Task: estimate the r2SCAN + spin-orbit coupling result for Mo2Pd9Zn (P4/mmm, #123).
Answer: magnetocrystalline anisotropy K -0.10 MJ/m³ and MAE -0.057 meV per magnetic atom

Q: What does r2SCAN give for 193Ir Mössbauer spectroscopy of Hf5Mn4Ir (P4/mmm, #123)?
A: The Ir quadrupole splitting is -2.75 mm/s, the zz component of the Ir electric-field-gradient tensor in its principal axis system is -17.8 ×10²¹ V/m² and the quadrupole asymmetry parameter for iridium is 0.00.

Task: estimate the r2SCAN result for Mg3Pt2Al (Fd-3m, #227).
Answer: lowest plasmon excitation energy 14.77 eV

Q: What does r2SCAN give for Y3Ir2 (R-3)?
A: The zz component of the Ir electric-field-gradient tensor in its principal axis system is -18.1 ×10²¹ V/m², the quadrupole asymmetry parameter for iridium is 0.84, the magnitude of the Ir quadrupole coupling constant is 358 MHz and the highest pure quadrupole resonance frequency of iridium is 199 MHz.

Q: What does r2SCAN + spin-orbit coupling give for NbCoRuIn (F-43m)?
A: The orbital magnetic moment of ruthenium with spins along c is 0.012 μB and the orbital magnetic moment of ruthenium with spins along the a axis is 0.011 μB.

Q: What does r2SCAN + spin-orbit coupling give for NiPd6Pt2 (C2/m)?
A: The magnetocrystalline anisotropy K is 2.21 MJ/m³, the MAE is 1.8 meV per magnetic atom, the anisotropy field Ba is 18 T, the magnetic hardness parameter is 5.53, the BH_max limit is 18 kJ/m³ and the spin contribution to the magnetization is 0.30 T.

Task: estimate the r2SCAN + spin-orbit coupling result for Hf2ZrFe (Cmcm, #63).
Answer: orbital magnetic moment of zirconium with spins along the a axis 0.006 μB and orbital magnetic moment of hafnium with spins along c -0.028 μB

Task: estimate the r2SCAN result for Nb2Mn3Ru (C2, #5).
Answer: energy above the convex hull 31 meV/atom, cohesive energy per atom 4.92 eV per atom, total density of states (TDOS) at EF 1.04 per eV per atom, γ_bare 14.76 mJ/(mol K²) and ρ_calc 8.41 g/cm³

Q: What does r2SCAN give for 193Ir Mössbauer spectroscopy of Sc3IrCu2 (P-3m1, #164)?
A: The Ir quadrupole splitting is -0.05 mm/s.

Task: estimate the r2SCAN + spin-orbit coupling result for Sc2MnGa3 (P6_3/mmc, #194).
Answer: orbital magnetic moment of manganese with spins along c 0.010 μB, orbital magnetic moment of scandium with spins along the a axis -0.007 μB and orbital magnetic moment of manganese with spins along the a axis 0.012 μB

Task: estimate the r2SCAN result for Ni2AuZn4 (I4/mmm, #139).
Answer: magnitude of the Au quadrupole coupling constant 259 MHz and highest pure quadrupole resonance frequency of gold 129 MHz

Task: estimate the r2SCAN + spin-orbit coupling result for CeCrZrO6 (P4_2nm, #102).
Answer: magnetocrystalline anisotropy K 0.041 MJ/m³ and MAE 0.029 meV per magnetic atom

Task: estimate the HSE06 result for Cs6I2Br3 (C2/m).
Answer: calculated minimum vertical gap between the valence and conduction bands 0.71 eV and calculated band gap in the presence of spin-orbit coupling 0.49 eV

Q: What does r2SCAN give for Mg3HgS4 (Pmn21)?
A: The zz component of the Hg electric-field-gradient tensor in its principal axis system is 0.49 ×10²¹ V/m², the quadrupole asymmetry parameter for mercury is 0.66, the magnitude of the Hg quadrupole coupling constant is 4.55 MHz and the highest pure quadrupole resonance frequency of mercury is 2.43 MHz.

Q: What does r2SCAN give for LaY2Mg (P4mm)?
A: The La 5d contribution to N(EF) in states per eV per La atom is 0.89, the La 4f contribution to N(EF) in states per eV per La atom is 0.091 and the Y 4d contribution to N(EF) in states per eV per Y atom is 0.82.

Task: estimate the r2SCAN+rVV10 result for Sr3Ir2Sb3 (Cmcm, #63).
Answer: zz component of the Ir electric-field-gradient tensor in its principal axis system 14.3 ×10²¹ V/m², quadrupole asymmetry parameter for iridium 0.04, magnitude of the Ir quadrupole coupling constant 281 MHz and highest pure quadrupole resonance frequency of iridium 141 MHz